Calculated properties

optB86b-vdW on r2SCAN geometries gives K impurity in tantalum (Ta) in #229 (remark: the same calculation in r2SCAN missed its lab check on differences between solutes; may not be converged with the cell's size; this route is in doubt) an activation energy for vacancy-mediated diffusion at equilibrium, referenced to the most stable site of 2.96 eV.
DFT (r2SCAN) gives an O atom (bonded to 1 Ga and 3 Zn; to 1 Ga and 2 Zn without the defect; 3.30 Å from the defect) at interstitial H (charge -1; as a hydroxyl; nearest metals Zn at 2.4 Å, Zn at 2.4 Å, Zn at 2.5 Å, Zn at 2.6 Å and Ga at 2.7 Å) in amorphous oxide of Ga and Zn in the atomic ratio 1:1 (remark: not checked against measurements; a learned potential made the glass; metals trap two of the electrons; includes a lasting rearrangement of the glass; without the cell's charged background, about 0.2 eV higher per unit of positive charge; with the core hole its sign may differ) an initial-state chemical shift of the O 1s binding energy from its mean in the defect-free film of -0.47 eV and an initial-state O 1s core-level binding energy shift relative to the same atom in the defect-free structure of -0.23 eV.
rev-vdW-DF2 predicts that the reaction 3 Al(CH3CH(CH2)CH3)3(g) + Cu(acac)2(g) → CuAl(s) + 2 Al(CH3CH(CH2)CH3)2(acac)(g) + 5 CH3C(CH2)CH3(g) + 5/2 H2(g) (acac: acetylacetonate) (remark: this method missed its lab check, putting depositions too far uphill) has a ZPE-uncorrected reaction energy (electronic energies only) of -2.16 eV, a free energy change of the reaction at 200 °C, 1 bar of each gas of -6.48 eV, a free energy change of the reaction at 300 °C, 1 bar of each gas of -7.24 eV and a free energy change of the reaction at 400 °C, 1 bar of each gas of -8.00 eV.
DFT (r2SCAN) predicts that magnesium-doped GaP (F-43m) with a dopant concentration of 7.7×10²⁰ atoms/cm³ (3.12% of the gallium replaced) (periodically repeated neutral dopants, lattice constants fixed at the undoped r2SCAN values, no SOC) (remark: not checked against measurements) has a cell volume times rms matrix element of the dopant potential between valence states separated by 0.58 Å⁻¹ and lying 0.27 eV from the band edge of 45 eV Å³.
ωB97M-V//ωB97X-D3(BJ) predicts that gaseous Co((CH3)3CNH)(acac) (acac: acetylacetonate) has a ground-state spin multiplicity of 4.
HISS predicts that a substitutional C dopant neighboring the F interstitial in diamond cubic silicon (N↑ − N↓ equivalent to 1 μB at q = 0 and 0 μB at q = -1, higher-lying local minimum at q = -1) (remark: one charge is never the lowest (negative U); one charge would lose its carrier to a band; such values missed their lab check) has a Franck–Condon relaxation energy in charge state 0 after a vertical transition from charge state -1 of 0.28 eV, a Huang–Rhys factor for lattice relaxation after the charge-state change -1 → 0, evaluated in charge state 0 of 12, an effective phonon energy ħΩ in charge state 0, along the 0/-1 configuration coordinate of 24 meV, an effective phonon energy ħΩ in charge state -1, along the 0/-1 configuration coordinate of 27 meV and a photoluminescence linewidth at 0 K for recombination of a valence-band hole with the defect in charge state -1 of 0.20 eV.
HSE06 ΔSCF on r2SCAN geometries gives an O atom (neighbours Ga at 1.80 Å (which has 4 O), In at 2.10 Å (5 O), In at 2.16 Å (6 O)) in amorphous multicomponent oxide with In, Ga and Zn cations in a mole ratio of 3:2:1 (quenched sample no. 6, free of defects) (remark: not checked against measurements; a learned potential made the glass) an O 1s core-level binding energy shift relative to the O average in the defect-free film of 0.19 eV.
ωB97M-V//r2SCAN+rVV10 predicts that Zr(NEtMe)4 adsorbed on Ge(100)-(2×1), with one H on each dimer atom (molecular adsorbate, areal density 0.39 nm⁻²) (remark: not checked against measurements) has a ΔE<sub>ads</sub> (negative means binding) of -0.87 eV.